| Crystal | Symmetry | Case | Functional | Remark | Result |
|---|---|---|---|---|---|
| purple plague (AuAl₂) | #225 | - | r2SCAN + Boltzmann transport | this method missed its lab check | phonon-limited resistivity at 295 K 5.92 μΩ cm; phonon-limited resistivity at 373 K 7.75 μΩ cm; phonon-limited resistivity at 673 K 14.6 μΩ cm |
| AlB2-type ZrB₂ | #191 | - | RPBE + Boltzmann transport with electron-phonon scattering | the same calculation in r2SCAN missed its lab check | phonon-limited resistivity at 295 K (along a) 4.90 μΩ cm; phonon-limited resistivity at 295 K (along c) 6.10 μΩ cm; phonon-limited resistivity at 295 K (from the conductivity's mean over directions) 5.24 μΩ cm; electron mean free path at 295 K, as ρλ over the phonon-limited resistivity 44.5 nm |
| tetragonal SnP | - | - | r2SCAN + Boltzmann transport with electron-phonon scattering | this method missed its lab check | phonon-limited resistivity at 295 K (along a) 5.99 μΩ cm; phonon-limited resistivity at 295 K (along c) 47.1 μΩ cm; phonon-limited resistivity at 295 K (from the conductivity's mean over directions) 8.45 μΩ cm; electron mean free path at 295 K, as ρλ over the phonon-limited resistivity 15.0 nm |
| Li2AgIn | F-43m | - | r2SCAN + Boltzmann transport | this method missed its lab check | phonon-limited resistivity at 295 K 7.87 μΩ cm; phonon-limited resistivity at 373 K 10.1 μΩ cm; phonon-limited resistivity at 673 K 18.8 μΩ cm |
| θ-TaN | P-6m2 | - | PBEsol + Boltzmann transport with electron-phonon scattering | the same calculation in r2SCAN missed its lab check; its Fermi surface is small, so slight doping could change this greatly | phonon-limited resistivity at 295 K (along a) 23.3 μΩ cm; phonon-limited resistivity at 295 K (along c) 33.3 μΩ cm; phonon-limited resistivity at 295 K (from the conductivity's mean over directions) 25.9 μΩ cm; electron mean free path at 295 K, as ρλ over the phonon-limited resistivity 71.1 nm |
| D022 Al₃Ta | #139 | D022 structure | r2SCAN+SOC + Boltzmann transport | the same calculation in r2SCAN missed its lab check | phonon-limited resistivity at 295 K (along a) 28.5 μΩ cm; phonon-limited resistivity at 295 K (along c) 43.4 μΩ cm; phonon-limited resistivity at 295 K (averaged over directions) 32.2 μΩ cm |
| Li2MgIn | Fm-3m | - | PBEsol + Boltzmann transport | the same calculation in r2SCAN missed its lab check | phonon-limited resistivity at 295 K 8.97 μΩ cm; phonon-limited resistivity at 373 K 11.7 μΩ cm; phonon-limited resistivity at 673 K 21.7 μΩ cm |
| tetragonal Pd₂Be | #139 | - | PBEsol + Boltzmann transport | the same calculation in r2SCAN missed its lab check | phonon-limited resistivity at 295 K (along a) 2.99 μΩ cm; phonon-limited resistivity at 295 K (along c) 5.23 μΩ cm; phonon-limited resistivity at 295 K (averaged over directions) 3.49 μΩ cm |
| L12 Pt3Ag | Pm-3m | - | RPBE + Boltzmann transport | the same calculation in r2SCAN missed its lab check | phonon-limited resistivity at 295 K 9.88 μΩ cm; phonon-limited resistivity at 373 K 12.4 μΩ cm; phonon-limited resistivity at 673 K 21.4 μΩ cm |
| hexagonal PbTaSe₂ | #187 | - | PBEsol + Boltzmann transport with electron-phonon scattering | the same calculation in r2SCAN missed its lab check; the lattice has imaginary phonons at 295 K in one or more functionals | phonon-limited resistivity at 295 K (along a) 32.5 μΩ cm; phonon-limited resistivity at 295 K (along c) 94.6 μΩ cm; phonon-limited resistivity at 295 K (from the conductivity's mean over directions) 41.6 μΩ cm; electron mean free path at 295 K, as ρλ over the phonon-limited resistivity 4.90 nm |
| AlB2-type LuB2 | P6/mmm | - | r2SCAN + Boltzmann transport with electron-phonon scattering | this method missed its lab check | phonon-limited resistivity at 295 K (along a) 9.83 μΩ cm; phonon-limited resistivity at 295 K (along c) 10.0 μΩ cm; phonon-limited resistivity at 295 K (from the conductivity's mean over directions) 9.90 μΩ cm; electron mean free path at 295 K, as ρλ over the phonon-limited resistivity 11.1 nm |
| B33 TiNi | - | axes a < c < b | PBEsol + Boltzmann transport with electron-phonon scattering | the same calculation in r2SCAN missed its lab check | phonon-limited resistivity at 295 K (along a) 28.3 μΩ cm; phonon-limited resistivity at 295 K (along b) 36.9 μΩ cm; phonon-limited resistivity at 295 K (along c) 33.9 μΩ cm; phonon-limited resistivity at 295 K (from the conductivity's mean over directions) 32.7 μΩ cm; electron mean free path at 295 K, as ρλ over the phonon-limited resistivity 6.23 nm |
| CaCu2Si2 | I4/mmm | - | RPBE + Boltzmann transport | the same calculation in r2SCAN missed its lab check | phonon-limited resistivity at 295 K (along a) 10.5 μΩ cm; phonon-limited resistivity at 295 K (along c) 7.10 μΩ cm; phonon-limited resistivity at 295 K (averaged over directions) 9.06 μΩ cm |
| fcc Cu | - | - | PBEsol + Boltzmann transport with electron-phonon scattering | - | phonon-limited resistivity at 295 K 1.62 μΩ cm; electron mean free path at 295 K, as ρλ over the phonon-limited resistivity 40.1 nm |
| L10 PtZn | - | - | r2SCAN + Boltzmann transport | this method missed its lab check | phonon-limited resistivity at 295 K (along a) 3.60 μΩ cm; phonon-limited resistivity at 295 K (along c) 2.43 μΩ cm; phonon-limited resistivity at 295 K (averaged over directions) 3.10 μΩ cm |
| α-Ca | - | - | PBEsol + Boltzmann transport with electron-phonon scattering | - | phonon-limited resistivity at 295 K 9.94 μΩ cm; electron mean free path at 295 K, as ρλ over the phonon-limited resistivity 12.6 nm |
| Heusler Ni₂ZnGe | - | - | r2SCAN + Boltzmann transport with electron-phonon scattering | this method missed its lab check | phonon-limited resistivity at 295 K 14.2 μΩ cm; electron mean free path at 295 K, as ρλ over the phonon-limited resistivity 5.05 nm |
| B2 MgAg | Pm-3m | - | PBEsol + Boltzmann transport with electron-phonon scattering | the same calculation in r2SCAN missed its lab check | phonon-limited resistivity at 295 K 3.68 μΩ cm; electron mean free path at 295 K, as ρλ over the phonon-limited resistivity 24.7 nm |
| hexagonal WRh₃ | #194 | - | r2SCAN + Boltzmann transport with electron-phonon scattering | this method missed its lab check | phonon-limited resistivity at 295 K (along a) 22.8 μΩ cm; phonon-limited resistivity at 295 K (along c) 18.8 μΩ cm; phonon-limited resistivity at 295 K (from the conductivity's mean over directions) 21.3 μΩ cm; electron mean free path at 295 K, as ρλ over the phonon-limited resistivity 4.84 nm |
| α′-Ag₃In | #221 | - | PBEsol + Boltzmann transport with electron-phonon scattering | the same calculation in r2SCAN missed its lab check | phonon-limited resistivity at 295 K 5.06 μΩ cm; electron mean free path at 295 K, as ρλ over the phonon-limited resistivity 17.8 nm |
| CaNiN | P42/mmc | - | PBEsol + Boltzmann transport | the same calculation in r2SCAN missed its lab check | phonon-limited resistivity at 295 K (along a) 2.74 μΩ cm; phonon-limited resistivity at 295 K (along c) 97.5 μΩ cm; phonon-limited resistivity at 295 K (averaged over directions) 4.05 μΩ cm |
| breithauptite (NiSb) | #194 | - | PBEsol + Boltzmann transport | the same calculation in r2SCAN missed its lab check | phonon-limited resistivity at 295 K (along a) 7.91 μΩ cm; phonon-limited resistivity at 295 K (along c) 10.3 μΩ cm; phonon-limited resistivity at 295 K (averaged over directions) 8.58 μΩ cm |
| cubic SrBi₃ | #221 | - | RPBE + Boltzmann transport with electron-phonon scattering | the same calculation in r2SCAN missed its lab check; without dispersion, so weakly bound layers or chains may lie too far apart | phonon-limited resistivity at 295 K 35.6 μΩ cm; electron mean free path at 295 K, as ρλ over the phonon-limited resistivity 3.84 nm |
| L12 Cu3Au | Pm-3m | - | r2SCAN+SOC + Boltzmann transport | the same calculation in r2SCAN missed its lab check | phonon-limited resistivity at 295 K 3.51 μΩ cm; phonon-limited resistivity at 373 K 4.49 μΩ cm; phonon-limited resistivity at 673 K 8.12 μΩ cm |